With PBE+D3(BJ), we obtain for a sheet of 1T-NbS₂ [P3̄m1] (3 ML) a density of states within about 0.2 eV of the Fermi energy of 0.570 states/eV per atom.
Calculations on the (100) surface of Ti5NbN6 [C2/m] (9.0 Å film) with optB88-vdW yield a density of states within about 0.2 eV of the Fermi energy of 0.446 states/eV per atom.
With DFT (PBE), we obtain for an orthorhombic PtSi(001) slab [Pnma] (film thickness 11.9 Å) a density of states within about 0.2 eV of the Fermi energy of 0.299 states/eV per atom.
With DFT (PBEsol), we obtain for a TiW₂HfO₈(010) slab [Cmmm] (film thickness 10.3 Å) a density of states within about 0.2 eV of the Fermi energy of 0.537 states/eV per atom.
With DFT (PBEsol), we obtain for the (110) surface of Zr5Te4 [I4/m] (15.2 Å film) a density of states within about 0.2 eV of the Fermi energy of 0.570 states/eV per atom.
Calculations on a (110) film of SnPbTe₂ (approximately 10 Å thick, {100} in cubic notation, with cadmium replacing the outermost tin) with DFT (LDA) yield a density of states within about 0.2 eV of the Fermi energy of 0.174 states/eV per atom.
With DFT (PBE), we obtain for CaF2-type NiSi₂ a density of states within about 0.2 eV of the Fermi energy of 0.294 states/eV per atom and an average Fermi velocity of 6.606 10⁵ m/s.
Calculations on a fluorite-type CuAl₂(111) slab (film thickness 16.5 Å) with DFT (PBEsol) yield a density of states within about 0.2 eV of the Fermi energy of 0.421 states/eV per atom.
Calculations on a sheet of TiS₂ [P3̄m1] (4 ML) with DFT (r2SCAN) yield a density of states within about 0.2 eV of the Fermi energy of 0.085 states/eV per atom.
Calculations on a SnPt₂Li(101̄0) slab [P6₃/mmc] (film thickness 3.9 Å) with DFT (PBE) (remark: doubtful) yield a density of states within about 0.2 eV of the Fermi energy of 0.656 states/eV per atom.
Calculations on Al₂GaTi₃ [P2/m] with WC yield a density of states within about 0.2 eV of the Fermi energy of 0.866 states/eV per atom.
Calculations on TaC [P6₃/mmc] with DFT (PBEsol) yield a density of states within about 0.2 eV of the Fermi energy of 0.433 states/eV per atom and an average Fermi velocity of 6.224 10⁵ m/s.
With DFT (PBE), we obtain for anti-rutile Ti₂N a density of states within about 0.2 eV of the Fermi energy of 0.499 states/eV per atom.
Calculations on a MoTi₃N₂(100) slab [Imm2] (film thickness 8.3 Å) with DFT (LDA) yield a density of states within about 0.2 eV of the Fermi energy of 0.772 states/eV per atom.
Calculations on a (110) film of FeTi (≈12 Å thick, Fe → Ru substitution at the outermost Fe sites) with WC yield a density of states within about 0.2 eV of the Fermi energy of 0.627 states/eV per atom.
Calculations on a FeCo(010) slab [Cmme] (film thickness 7.9 Å) with PW91 yield a density of states within about 0.2 eV of the Fermi energy of 1.102 states/eV per atom, a DOS spin polarization near E_F of -63.48 % and a maximum atom-resolved spin moment of 2.691 μB.
With DFT (PBEsol), we obtain for a (110) film of Al₂CoIr (thickness: approx. 8 Å) a density of states within about 0.2 eV of the Fermi energy of 0.621 states/eV per atom.
Calculations on a CsCl-type RuSc(110) slab (film thickness 9.1 Å) with DFT (PBE) yield a density of states within about 0.2 eV of the Fermi energy of 0.987 states/eV per atom.
With DFT (PBE), we obtain for a NiCoFe₂(110) slab [P4/mmm] (film thickness 6.2 Å) a density of states within about 0.2 eV of the Fermi energy of 0.960 states/eV per atom, a DOS spin polarization near E_F of -58.21 % and a maximum atom-resolved spin moment of 2.930 μB.
Calculations on a body-centered cubic Au(110) slab (film thickness 4.7 Å) with DFT (PBEsol) yield a density of states within about 0.2 eV of the Fermi energy of 0.346 states/eV per atom.
Calculations on In [I4/mmm] with DFT (PBEsol) yield a density of states within about 0.2 eV of the Fermi energy of 0.452 states/eV per atom and an average Fermi velocity of 14.58 10⁵ m/s.
With DFT (r2SCAN), we obtain for a Ge₃C(112̄0) slab [P3m1] (film thickness 5.4 Å) a density of states within about 0.2 eV of the Fermi energy of 0.542 states/eV per atom.
Calculations on an AgHf₂(100) slab [I4/mmm] (film thickness 8.0 Å) with DFT (PBEsol) yield a density of states within about 0.2 eV of the Fermi energy of 0.996 states/eV per atom.
Calculations on L12 LaSn3 [Pm-3m] with DFT (PBEsol) (remark: doubtful) yield a density of states within about 0.2 eV of the Fermi energy of 0.584 states/eV per atom and an average Fermi velocity of 6.271 10⁵ m/s.
Calculations on a C54 TiSi₂(100) slab [Fddd] (film thickness 6.0 Å) with DFT (LDA) yield a density of states within about 0.2 eV of the Fermi energy of 0.708 states/eV per atom.
Calculations on CuTe [Fm-3m] with DFT (PBE) yield a density of states within about 0.2 eV of the Fermi energy of 0.493 states/eV per atom and an average Fermi velocity of 9.614 10⁵ m/s.
With DFT (LDA), we obtain for a sheet of YCl [R3̄m] (3 ML) a density of states within about 0.2 eV of the Fermi energy of 1.568 states/eV per atom.
Calculations on a FeB-type TiSi(001) slab [Pnma] (film thickness 7.4 Å) with DFT (PBE) yield a density of states within about 0.2 eV of the Fermi energy of 1.031 states/eV per atom.
Calculations on the (001) surface of NiB [Cmcm] (5.9 Å film) with DFT (LDA) yield a density of states within about 0.2 eV of the Fermi energy of 0.324 states/eV per atom.
Calculations on an Al₂Ni₃Be(010) slab [Cmmm] (film thickness 12.0 Å) with PW91 yield a density of states within about 0.2 eV of the Fermi energy of 0.501 states/eV per atom.
Calculations on the (001) surface of Nb3Mo4 [C2/m] (14.2 Å film) with DFT (LDA) yield a density of states within about 0.2 eV of the Fermi energy of 0.786 states/eV per atom.
Calculations on rocksalt NbC [Fm3̄m] with DFT (r2SCAN) yield a density of states within about 0.2 eV of the Fermi energy of 0.353 states/eV per atom and an average Fermi velocity of 8.446 10⁵ m/s.